Simulation summary

DFT (PBEsol) predicts that a single oxygen atom on the (100) face of rhodium (remark: the same calculation in r2SCAN+rVV10 missed its lab check on barriers) has an activation energy for adatom hopping along the easiest direction of 0.228 eV.

RPBE predicts that a single iron atom on the (100) face of platinum (remark: the same calculation in r2SCAN+rVV10 missed its lab check on barriers) has an activation energy for adatom hopping along the easiest direction of 1.103 eV and an activation barrier for atomic exchange between the adatom and the surface layer of 0.492 eV.